Simulation summary

PdCoNi6 (#123) / MACE-MPA-0 (machine-learned potential) / Voigt–Reuss–Hill shear modulus: 95.12 GPa / E_Hill: 247.4 GPa / C11: 289.4 GPa / C12: 164.3 GPa / C13: 166.9 GPa / C33: 287.4 GPa
Ag4In2SnSb (#25) / PBE+D3 / DOS within ~0.2 eV of EF: 0.389 states/eV per atom / Voigt–Reuss–Hill shear modulus: 10.41 GPa / E_Hill: 29.64 GPa / Poisson's ratio from the Hill-averaged bulk and shear moduli: 0.424 / longitudinal sound velocity vl (polycrystalline): 3.041 km/s / polycrystalline shear wave velocity: 1.105 km/s